First-principles data

Compound & Symmetry & System & Method & Remark & Result \\
\hline
Nb₂MoZn & P4/mmm, No. 123 & (110) face, 4.6 Å film & DFT (PBEsol) & - & density of electronic states g(E) within roughly 0.2 eV on either side of the Fermi level 1.441 states/eV per atom \\
Rh₈Cu & I4/mmm, No. 139 & (110) face, 16.9 Å film & HSE06 hybrid DFT & - & density of electronic states g(E) within roughly 0.2 eV on either side of the Fermi level 1.018 states/eV per atom \\
Y₂CoZn & Fm-3m, No. 225 & (110) face, 7.2 Å film & DFT-LDA & - & density of electronic states g(E) within roughly 0.2 eV on either side of the Fermi level 0.917 states/eV per atom \\
HfTiTa2Ge2 & I4mm & (100) surface, 7.6 Å film & r2SCAN+SOC & - & density of electronic states g(E) within roughly 0.2 eV on either side of the Fermi level 0.991 states/eV per atom \\
ZrTaIr₂ & P4/mmm, No. 123 & (110) face, 8.4 Å film & HSE06 hybrid DFT & - & density of electronic states g(E) within roughly 0.2 eV on either side of the Fermi level 0.662 states/eV per atom \\
Zr₂Mo₂C₃ & R3m, No. 160 & (11-20) face, 7.9 Å film & DFT (PBEsol) & - & density of electronic states g(E) within roughly 0.2 eV on either side of the Fermi level 0.680 states/eV per atom \\
TaNb2WC4 & R3m & (11-20) surface, 7.8 Å film & r2SCAN meta-GGA & - & density of electronic states g(E) within roughly 0.2 eV on either side of the Fermi level 0.412 states/eV per atom \\
SmCuSb₂ & P4/nmm, No. 129 & - & PBEsol+SOC & - & density of electronic states g(E) within roughly 0.2 eV on either side of the Fermi level 2.402 states/eV per atom; max. atomic spin moment ms 5.319 Bohr magnetons; largest absolute orbital contribution to an atom's magnetic moment 1.905 Bohr magnetons \\
Mo₆Ag & Fmmm, No. 69 & (010) face, 4.4 Å film & DFT (PBEsol) & - & density of electronic states g(E) within roughly 0.2 eV on either side of the Fermi level 0.980 states/eV per atom \\
Ti₅In₄Al & P4/mmm, No. 123 & (110) face, 8.3 Å film & r2SCAN meta-GGA & - & density of electronic states g(E) within roughly 0.2 eV on either side of the Fermi level 1.092 states/eV per atom \\
TiPd₈ & I4/mmm, No. 139 & (001) face, 5.8 Å film & MS-PBEl & - & density of electronic states g(E) within roughly 0.2 eV on either side of the Fermi level 0.880 states/eV per atom \\
NbPt6Ni2 & C2/m & (100) surface, 22.0 Å film & HSE12s & - & density of electronic states g(E) within roughly 0.2 eV on either side of the Fermi level 0.602 states/eV per atom \\
Mg₃RhCu₂ & - & (110) thin film, about 9 Å thick, with Ag for the outermost Mg & HSE06 hybrid DFT & doubtful & density of electronic states g(E) within roughly 0.2 eV on either side of the Fermi level 0.276 states/eV per atom \\
YAuAgIn & - & (110) film, about 10 Å thick, with Cd for the outermost Ag & vdW-DF-C09 & - & density of electronic states g(E) within roughly 0.2 eV on either side of the Fermi level 0.541 states/eV per atom \\
TaTcIrAl & F-43m & (110) surface, 6.5 Å film & r2SCAN meta-GGA & - & density of electronic states g(E) within roughly 0.2 eV on either side of the Fermi level 0.681 states/eV per atom \\
BaAu₂GaSi & P4/nmm, No. 129 & (100) face, 9.1 Å film & r2SCAN+SOC & doubtful & density of electronic states g(E) within roughly 0.2 eV on either side of the Fermi level 0.517 states/eV per atom \\
Y2Sb & I4/mmm & (100) surface, 4.4 Å film & HSE06 hybrid DFT & - & density of electronic states g(E) within roughly 0.2 eV on either side of the Fermi level 1.133 states/eV per atom \\
LaY₄Al₂ & R-3m, No. 166 & - & r2SCAN+SOC & - & density of electronic states g(E) within roughly 0.2 eV on either side of the Fermi level 0.820 states/eV per atom \\
HfTi₂Ga₂ & P4/mbm, No. 127 & (100) face, 10.8 Å film & SG4 & - & density of electronic states g(E) within roughly 0.2 eV on either side of the Fermi level 1.223 states/eV per atom \\
half-Heusler MgCuSb & F-43m, No. 216 & (110) face, 8.7 Å film & DFT (PBEsol) & - & density of electronic states g(E) within roughly 0.2 eV on either side of the Fermi level 0.168 states/eV per atom \\
HfFeRhAl & - & (110) film, about 9 Å thick, with In for the outermost Al & DFT (PBEsol) & - & density of electronic states g(E) within roughly 0.2 eV on either side of the Fermi level 0.763 states/eV per atom; DOS spin polarization near EF -49.79 %; max. atomic spin moment ms 1.457 Bohr magnetons \\
Pt3TaTeSe7 & Pm & sheet, 2 layers & vdW-DF3-opt2 & - & density of electronic states g(E) within roughly 0.2 eV on either side of the Fermi level 0.397 states/eV per atom \\
YSc₂Cu & Cmcm, No. 63 & (110) face, 8.5 Å film & r2SCAN+rVV10 & - & density of electronic states g(E) within roughly 0.2 eV on either side of the Fermi level 1.263 states/eV per atom \\
Mg₄La₅Al & P4/mmm, No. 123 & (110) face, 8.2 Å film & BLYP & - & density of electronic states g(E) within roughly 0.2 eV on either side of the Fermi level 1.008 states/eV per atom \\
Sc₃Pt₄In & R-3m, No. 166 & (10-10) face, 5.3 Å film & r2SCAN+SOC & - & density of electronic states g(E) within roughly 0.2 eV on either side of the Fermi level 0.538 states/eV per atom \\
Y₄PtIn₃ & P4/mmm, No. 123 & (110) face, 7.5 Å film & r2SCAN meta-GGA & - & density of electronic states g(E) within roughly 0.2 eV on either side of the Fermi level 0.783 states/eV per atom \\
Y3NiIn5 & P-62m & (10-10) surface, 19.1 Å film & vdW-DF-cx & - & density of electronic states g(E) within roughly 0.2 eV on either side of the Fermi level 0.503 states/eV per atom \\
Co2Pt3Cu & P4/mmm & (101) surface, 10.4 Å film & HSE06 hybrid DFT & - & density of electronic states g(E) within roughly 0.2 eV on either side of the Fermi level 0.321 states/eV per atom; DOS spin polarization near EF -16.84 %; max. atomic spin moment ms 2.398 Bohr magnetons \\
PdNi₂Sn₄ & C2/m, No. 12 & (001) face, 10.1 Å film & r2SCAN meta-GGA & - & density of electronic states g(E) within roughly 0.2 eV on either side of the Fermi level 0.546 states/eV per atom \\
FeCo₆Ni₂ & Immm, No. 71 & (001) face, 10.5 Å film & DFT (PBEsol) & - & density of electronic states g(E) within roughly 0.2 eV on either side of the Fermi level 1.193 states/eV per atom; DOS spin polarization near EF -68.92 %; max. atomic spin moment ms 2.436 Bohr magnetons \\
YbMn₂Ge₂ & I4/mmm, No. 139 & (100) face, 5.8 Å film & DFT (PBEsol) & doubtful & density of electronic states g(E) within roughly 0.2 eV on either side of the Fermi level 1.221 states/eV per atom \\
EuCrO₃ & - & (001) thin film, about 8 Å thick, with Se for the outermost O & DFT (PBEsol) & - & density of electronic states g(E) within roughly 0.2 eV on either side of the Fermi level 1.410 states/eV per atom; DOS spin polarization near EF 100 %; max. atomic spin moment ms 6.393 Bohr magnetons \\